Computed values

Zr2Al3(110) slab (space group Fdd2, orthorhombic)
functional: r²SCAN
surface energy: 1.95 J/m²

SrS2 (space group I4/mcm), (100) surface
functional: r2SCAN+rVV10
surface energy: 0.78 J/m²